DFT results

When Ga₂In₂P₃As [Cmm2] (ordered, space group P1) is calculated with DFT-HSE06, the energy relative to the ordered Cmm2 structure is 0.375 meV atom⁻¹.
We ran MACE-MPA-0+D3(BJ) (machine-learned potential) on Li₃NbS₂Se₂ [Cc] (Cc chemical order, 53% hetero-pairs) (remark: doubtful: a label or description may not fit the structure that was computed) and found that its energy relative to the ordered Cmm2 structure is 1.246 meV atom⁻¹.
When InGa3P2Sb2 [Cmm2] (P1 order) is calculated with DFT-HSE06 (remark: doubtful: it includes the strain energy of another functional's geometry), the energy relative to the ordered Cmm2 structure is -0.015 meV atom⁻¹.
We ran DFT (LDA) on In2Ga2PAs3 [F-43m] (remark: doubtful: it includes the strain energy of another functional's geometry) and found that its energy relative to the ordered Cmm2 structure is 10.43 meV atom⁻¹.
When Cu₃VSe₂Te₂ [Cmm2] (ordered, space group P1) is calculated with PBEsol0 (remark: doubtful: it includes the strain energy of another functional's geometry), the energy relative to the ordered Cmm2 structure is -0.022 meV atom⁻¹.
We ran DFT-PBEsol on V₂MoO₈ [P1] (ordered, space group P1) (remark: doubtful: a label or description may not fit the structure that was computed) and found that its energy relative to the ordered Cmm2 structure is -9.208 meV atom⁻¹.
When In₃AlP₂Sb₂ [Amm2] is calculated with PET-MAD-S 1.6+D3(BJ) (machine-learned potential), the energy relative to the ordered Cmm2 structure is 4.117 meV atom⁻¹.